Computed values

formula	case	theory	remark	result
Zn_Hf near the a-HfO2/a-In3GaZn2O8 interface	2.5 Å into the amorphous HfO2 from interface 2, at a site bonded to 7 O	TASK	one site in one model; includes a wider rearrangement of the stack; involves a charge at which the stack's own anions bond to each other; the same calculation in HSE06 missed its lab check	Et − Ev (0/-2), a-In3GaZn2O8 0.52 eV
extra O atom at an interstitial site near the amorphous Al2O3/amorphous In3GaZn2O8 interface	7.3 Å into the amorphous In3GaZn2O8 from interface 2, bonded to 1 In + 1 O + 1 Zn at charge +2, bonded to 2 In + 2 Zn at charge -2	HISS	one site in one model; a metastable level in HSE06; the same calculation in HSE06 missed its lab check	Et − Ev (+1/0), a-In3GaZn2O8 1.55 eV; Et − Ev (-1/-2), a-In3GaZn2O8 1.98 eV